[PBEsol (partly with r²SCAN force constants) + T-matrix and Boltzmann transport] β-silicon carbide, C-site Cu, charge +2, 1 unpaired electron, no free-carrier scattering, 1e20 defects/cm³ (remark: the same calculation in r2SCAN missed its lab check on dopants that give free carriers; the defect's scattering is probably a little low; leaves out scattering by the defect's spin or reorientation; rough, as its electronic state depends on the k-points; sensitive to a small gap between the defect's levels): average phonon-defect scattering rate at 2 THz = 8.1 ns⁻¹, average phonon-defect scattering rate at 3 THz = 260 ns⁻¹, average phonon-defect scattering rate at 4 THz = 64 ns⁻¹, average phonon-defect scattering rate at 6 THz = 170 ns⁻¹, average phonon-defect scattering rate at 8 THz = 160 ns⁻¹, average phonon-defect scattering rate at 12 THz = 160 ns⁻¹
[PBEsol (partly with r²SCAN force constants) + T-matrix and Boltzmann transport] zinc-blende gallium arsenide (F-43m), C interstitial, neutral, 2 unpaired electrons, 1e20 defects/cm³ (remark: the same calculation in r2SCAN missed its lab check; leaves out scattering by the defect's spin or reorientation; from a small supercell, whose images affect the defect strongly): average phonon-defect scattering rate at 0.5 THz = 0.070 ns⁻¹, average phonon-defect scattering rate at 1 THz = 1.9 ns⁻¹, average phonon-defect scattering rate at 1.5 THz = 69 ns⁻¹, average phonon-defect scattering rate at 2 THz = 53 ns⁻¹, average phonon-defect scattering rate at 3 THz = 53 ns⁻¹, average phonon-defect scattering rate at 4 THz = 6.3 ns⁻¹
[PBEsol (partly with r²SCAN force constants) + T-matrix and Boltzmann transport] cubic diamond (carbon), Ir at a substitutional site, charge -1, no free-carrier scattering, 1e20 defects/cm³ (remark: the same calculation in r2SCAN missed its lab check on dopants that give free carriers; from a small supercell, whose images affect the defect strongly; the force constants are rough): average phonon-defect scattering rate at 4 THz = 220 ns⁻¹, average phonon-defect scattering rate at 6 THz = 160 ns⁻¹, average phonon-defect scattering rate at 8 THz = 77 ns⁻¹, average phonon-defect scattering rate at 12 THz = 130 ns⁻¹, average phonon-defect scattering rate at 16 THz = 170 ns⁻¹, average phonon-defect scattering rate at 24 THz = 120 ns⁻¹
[r²SCAN + T-matrix and Boltzmann transport] rhombohedral indium gallium zinc oxide (ZnInGaO4) (R3m), In-site Ce, ordered model, charge +1, no free-carrier scattering, 1e20 defects/cm³ (remark: this method missed its lab check on dopants that give free carriers; the defect's scattering is probably a little low; the real, disordered material conducts heat much less well): average phonon-defect scattering rate at 0.5 THz = 0.010 ns⁻¹, average phonon-defect scattering rate at 1 THz = 0.16 ns⁻¹, average phonon-defect scattering rate at 1.5 THz = 0.92 ns⁻¹, average phonon-defect scattering rate at 2 THz = 10 ns⁻¹, average phonon-defect scattering rate at 3 THz = 37 ns⁻¹, average phonon-defect scattering rate at 4 THz = 46 ns⁻¹
[HSE06 (partly with r²SCAN force constants) + T-matrix and Boltzmann transport] zinc-blende GeSi, Si-site Mg, ordered model, neutral, 2 unpaired electrons, 1e20 defects/cm³ (remark: the same calculation in r2SCAN missed its lab check; leaves out scattering by the defect's spin or reorientation; the change in the bonds probably reaches beyond the atoms calculated; rough, as its electronic state depends on the k-points; the real, disordered material conducts heat much less well): average phonon-defect scattering rate at 0.5 THz = 0.046 ns⁻¹, average phonon-defect scattering rate at 1 THz = 0.85 ns⁻¹, average phonon-defect scattering rate at 1.5 THz = 6.7 ns⁻¹, average phonon-defect scattering rate at 2 THz = 160 ns⁻¹, average phonon-defect scattering rate at 3 THz = 100 ns⁻¹, average phonon-defect scattering rate at 4 THz = 83 ns⁻¹
[r²SCAN + T-matrix and Boltzmann transport] wurtzite zinc oxide (P63mc), Zn-site Ba, neutral, 1e20 defects/cm³ (remark: this method missed its lab check): average phonon-defect scattering rate at 1.5 THz = 210 ns⁻¹, average phonon-defect scattering rate at 2 THz = 89 ns⁻¹, average phonon-defect scattering rate at 3 THz = 64 ns⁻¹, average phonon-defect scattering rate at 4 THz = 51 ns⁻¹
[HSE06 (partly with r²SCAN force constants) + T-matrix and Boltzmann transport] c-silicon, Ta interstitial, charge +2, 3 unpaired electrons, no free-carrier scattering, 1e20 defects/cm³ (remark: the same calculation in r2SCAN missed its lab check on dopants that give free carriers; leaves out scattering by the defect's spin or reorientation): average phonon-defect scattering rate at 1 THz = 1.3 ns⁻¹, average phonon-defect scattering rate at 1.5 THz = 8.9 ns⁻¹, average phonon-defect scattering rate at 2 THz = 45 ns⁻¹, average phonon-defect scattering rate at 3 THz = 330 ns⁻¹, average phonon-defect scattering rate at 4 THz = 180 ns⁻¹, average phonon-defect scattering rate at 6 THz = 180 ns⁻¹
[r²SCAN + T-matrix and Boltzmann transport] wurtzite gallium nitride, Cl interstitial, charge +1, no free-carrier scattering, 1e20 defects/cm³ (remark: this method missed its lab check on dopants that give free carriers; the defect's scattering is probably a little low): average phonon-defect scattering rate at 1 THz = 1.8 ns⁻¹, average phonon-defect scattering rate at 1.5 THz = 22 ns⁻¹, average phonon-defect scattering rate at 2 THz = 190 ns⁻¹, average phonon-defect scattering rate at 3 THz = 53 ns⁻¹, average phonon-defect scattering rate at 4 THz = 83 ns⁻¹, average phonon-defect scattering rate at 6 THz = 87 ns⁻¹
[PBEsol (partly with r²SCAN force constants) + T-matrix and Boltzmann transport] zinc-blende aluminum antimonide, Sb-site O, charge +1, O relaxed off the site, no free-carrier scattering, 1e20 defects/cm³ (remark: the same calculation in r2SCAN missed its lab check on dopants that give free carriers; the defect's scattering is probably a little low): average phonon-defect scattering rate at 0.5 THz = 0.71 ns⁻¹, average phonon-defect scattering rate at 1 THz = 19 ns⁻¹, average phonon-defect scattering rate at 1.5 THz = 110 ns⁻¹, average phonon-defect scattering rate at 2 THz = 110 ns⁻¹, average phonon-defect scattering rate at 3 THz = 200 ns⁻¹
[PBEsol (partly with r²SCAN force constants) + T-matrix and Boltzmann transport] monoclinic HfO2 (P21/c), Ni on Hf's site, charge -2, 2 unpaired electrons, no free-carrier scattering, 1e20 defects/cm³ (remark: the same calculation in r2SCAN missed its lab check on dopants that give free carriers; the defect's scattering is probably a little low; leaves out scattering by the defect's spin or reorientation; the host's anharmonic force constants fit less well than usual): average phonon-defect scattering rate at 1.5 THz = 7.4 ns⁻¹, average phonon-defect scattering rate at 2 THz = 28 ns⁻¹, average phonon-defect scattering rate at 3 THz = 69 ns⁻¹, average phonon-defect scattering rate at 4 THz = 71 ns⁻¹, average phonon-defect scattering rate at 6 THz = 66 ns⁻¹, average phonon-defect scattering rate at 8 THz = 75 ns⁻¹
[PBEsol (partly with r²SCAN force constants) + T-matrix and Boltzmann transport] cubic BAs (F-43m), interstitial Ti, charge +1, 3 unpaired electrons, no free-carrier scattering, 1e20 defects/cm³ (remark: the same calculation in r2SCAN missed its lab check on dopants that give free carriers; leaves out scattering by the defect's spin or reorientation): average phonon-defect scattering rate at 1.5 THz = 0.33 ns⁻¹, average phonon-defect scattering rate at 2 THz = 1.1 ns⁻¹, average phonon-defect scattering rate at 3 THz = 7.6 ns⁻¹, average phonon-defect scattering rate at 4 THz = 62 ns⁻¹, average phonon-defect scattering rate at 6 THz = 130 ns⁻¹, average phonon-defect scattering rate at 8 THz = 75 ns⁻¹
[HSE06 (partly with r²SCAN force constants) + T-matrix and Boltzmann transport] zinc-blende aluminum phosphide, Ni interstitial, neutral, 1e20 defects/cm³ (remark: the same calculation in r2SCAN missed its lab check; rough, as an atom is too loosely held to be harmonic): average phonon-defect scattering rate at 1 THz = 1.6 ns⁻¹, average phonon-defect scattering rate at 1.5 THz = 35 ns⁻¹, average phonon-defect scattering rate at 2 THz = 4.3 ns⁻¹, average phonon-defect scattering rate at 3 THz = 12 ns⁻¹, average phonon-defect scattering rate at 4 THz = 57 ns⁻¹, average phonon-defect scattering rate at 6 THz = 37 ns⁻¹